First-principles data

formula & case & method & remark & result \\
\hline
single gas-phase pair of neutral B and Ag atoms & energy: CM frame, scattering: classical, potential: repulsive part, state: lowest found & scalar-relativistic CCSD(T) & not checked against measurements & momentum-transfer cross section (at 100 eV) 2.35 Å²; momentum-transfer cross section (at 300 eV) 1.39 Å²; momentum-transfer cross section (at 1000 eV) 0.643 Å²; momentum-transfer cross section (at 3000 eV) 0.277 Å² \\
single gas-phase pair of neutral Nb and Hg atoms & energy: CM frame, scattering: classical, potential: repulsive part, state: lowest found & scalar-relativistic Hartree-Fock & not checked against measurements & momentum-transfer cross section (at 100 eV) 5.50 Å²; momentum-transfer cross section (at 300 eV) 3.51 Å²; momentum-transfer cross section (at 1000 eV) 2.04 Å²; momentum-transfer cross section (at 3000 eV) 1.13 Å² \\
single gas-phase pair of neutral Ru and Ag atoms & energy: CM frame, scattering: classical, potential: repulsive part, state: lowest found & scalar-relativistic MP2 & not checked against measurements; less sure, as one determinant describes the pair poorly & momentum-transfer cross section (at 3000 eV) 1.01 Å² \\
single gas-phase pair of neutral Cu and Ir atoms & energy: CM frame, scattering: classical, potential: repulsive part, state: lowest found & scalar-relativistic Hartree-Fock & not checked against measurements & momentum-transfer cross section (at 100 eV) 4.34 Å²; momentum-transfer cross section (at 300 eV) 2.79 Å²; momentum-transfer cross section (at 1000 eV) 1.61 Å²; momentum-transfer cross section (at 3000 eV) 0.914 Å² \\